When Al on Si's site next to Cl on C's site in 4H-SiC (space group P63mc) (4H polytype, charge -1, spin 1/2, on the hexagonal site of C and the quasi-cubic site of Si, about C1 symmetry, nucleus: Si with 4 C at 1.88 to 1.90 Å and 1 Si at 2.63 Å, 2.63 Å from the atom with the most spin) is calculated with DD-PBE0 on HSE06 geometries (remark: the isotropic part lacks core polarization), the isotropic part of the ²⁹Si hyperfine tensor is -14.6 MHz and the axial spin-dipolar term b of the ²⁹Si A-tensor (A∥ = a_iso + 2b) is -1.36 MHz.
When a substitutional Se dopant neighboring a substitutional Pt dopant in Si (charge 0, spin 1, about C3v symmetry, nucleus: Si with 4 Si at 2.36 Å, 7.7 Å from the atom with the most spin, mean of 6 alike) is calculated with HSE06 hybrid DFT (remark: the ground state is unsure; sensitive to the k-mesh; rough, as it's sensitive to the k-mesh; the isotropic part lacks core polarization), the isotropic part of the ²⁹Si hyperfine tensor is -4.01 MHz and the axial spin-dipolar term b of the ²⁹Si A-tensor (A∥ = a_iso + 2b) is -0.81 MHz.
When the Rh interstitial in beta-Si3N4 (charge 0, spin 1/2, about C1 symmetry, nucleus: Si with 4 N at 1.74 to 1.76 Å, 2.52 Å from the atom with the most spin) is calculated with PBEsol on HSE06 geometries (remark: the isotropic part lacks core polarization), the isotropic part of the ²⁹Si hyperfine tensor is 5.89 MHz and the axial spin-dipolar term b of the ²⁹Si A-tensor (A∥ = a_iso + 2b) is 0.29 MHz.